Crystal  Space group  System  Theory  Remark  Result
rhombohedral ordered Ga0.8Al0.2Sb  R3m, no. 160  Sb-on-Al antisite  DD-RSH-CAM  further charges may be stable  transition level above valence band (+2/+1) 0.31 eV; transition level below conduction band (+2/+1) 0.77 eV; transition level above valence band (+1/0) 0.75 eV; transition level below conduction band (+1/0) 0.33 eV
rhombohedral AlLaO3  R-3c, no. 167  complex of a H interstitial and an Al monovacancy  HSE  the host may rearrange around v_Al–H_i(0); a level of v_Al–H_i may be missing  transition level above valence band (0/-2) 1.01 eV; transition level below conduction band (0/-2) 4.45 eV
MgO  -  Na substituting for Mg  DD-RSH-CAM  further charges may be stable; this method failed its lab check on such levels  transition level above valence band (+1/0) 1.37 eV; transition level below conduction band (+1/0) 7.20 eV
monoclinic ZrO2  P21/c  Cl on O's site next to Sr on Zr's site  r²SCAN  Cl_O–Sr_Zr(+1) is lower with its parts further apart  transition level above valence band (+3/+1) 0.09 eV; transition level above valence band (+1/-1) 0.30 eV
tetragonal AlIn2Sb3  I-4m2, no. 119  H interstitial  DD-RSH-CAM  -  transition level above valence band (+1/-1) 0.43 eV; transition level below conduction band (+1/-1) 0.59 eV
RbSbBrF3  P-1  Sn on Sb's site  r²SCAN with HSE06 band edges  further charges may be stable  transition level above valence band (+1/-1) 1.69 eV; transition level below conduction band (+1/-1) 3.09 eV
theta-Al2O3  -  oxygen divacancy  PBE0  -  transition level above valence band (+2/0) 3.81 eV; transition level above valence band (0/-1) 6.78 eV
orthorhombic ordered Ga0.2Al0.8Sb  Imm2, no. 44  Sb-on-Ga antisite  DD-RSH-CAM  -  transition level above valence band (0/-2) 1.59 eV; transition level below conduction band (0/-2) 0.06 eV
monoclinic Cs3YP2O8  P21, no. 4  vanadium substituting for Y, site 2a: 0.16 0.15 0.66  DD-RSH-CAM  -  transition level above valence band (+2/+1) 1.04 eV
Ti0.3333O0.6667 glass  -  Pd substituting for Ti, arithmetic mean over sites  HSE  this method failed its lab check; a learned potential made the glass  transition level above valence band (-1/-2) 2.05 eV; transition level below conduction band (-1/-2) 2.19 eV; transition level above valence band (-2/-3) 3.33 eV; transition level below conduction band (-2/-3) 0.91 eV; transition level above valence band (-3/-4) 3.86 eV; transition level below conduction band (-3/-4) 0.38 eV
γ-GaSe  -  Se monovacancy, site 3a: 0 0 0.48  HSE  further charges may be stable  transition level above valence band (0/-1) 1.20 eV; transition level below conduction band (0/-1) 0.63 eV; transition level above valence band (-1/-2) 1.43 eV; transition level below conduction band (-1/-2) 0.40 eV
cubic In2O3  -  Cl substituting for O  r²SCAN with HSE06 band edges  further charges may be stable  transition level above valence band (+1/0) 2.57 eV
monoclinic Hf3O3N2  Cm, no. 8  O monovacancy, site 2a: 0.91 0 0.82  r²SCAN with HSE06 band edges  -  transition level above valence band (+1/0) 2.59 eV; transition level below conduction band (+1/0) 1.96 eV
triclinic SnTiCa2Si2O10  P-1, no. 2  Sn monovacancy  HSE  -  transition level above valence band (+4/+3) 0.50 eV
cubic SnMg6O8  Fm-3m, no. 225  Mg monovacancy  HSE  The perfect crystal gains by a distortion that a defect or a carrier set off in another calculation, so it is probably unstable at 0 K, and these numbers are for the undistorted form  transition level above valence band (+2/+1) 0.52 eV
orthorhombic BiAg2SbSe4  Imma, no. 74  Se monovacancy, Wyckoff site 8h, x = 0, y = 0.0, z = 0.25  HSE  further charges may be stable  transition level above valence band (+2/0) 0.23 eV; transition level below conduction band (+2/0) 0.43 eV; transition level above valence band (0/-2) 0.58 eV; transition level below conduction band (0/-2) 0.08 eV